Task: estimate the r2SCAN+rVV10 result for C10H16Cl2N4O8 [P-1, no. 2].
Answer: mean Bader atomic volume of carbon 9.3 Å³, mean Bader atomic volume of hydrogen 5.1 Å³, mean Bader atomic volume of oxygen 16.2 Å³, mean Bader atomic volume of nitrogen 12.4 Å³ and mean Bader atomic volume of chlorine 5.4 Å³

Task: estimate the r²SCAN result for Y4Ga5Ge2 [P2/m].
Answer: mean Bader atomic volume of yttrium 16.8 Å³, mean Bader atomic volume of gallium 24.2 Å³ and mean Bader atomic volume of germanium 24.0 Å³